Si3C2Ge [Cmc21], at p = 16 GPa; SCAN; computed E_gap 0.00 eV
TaNbN2 [P-3m1]; rev-vdW-DF2 (remark: without LO-TO splitting); ω_max(Γ) 517 1/cm
SnSi5C6 [P3m1]; MACE-MPA-0 (machine-learned potential); heat of formation -0.03 eV/atom
MoPb2O5 [C2/m], uniaxial strain ε = +2% along [010]; GGA-PBE; hole eff. mass (directional harmonic avg.) 2.699 m_e; strain-induced change in total energy 0.959 meV per atom; uniaxial normal stress (compression negative) 0.911 GPa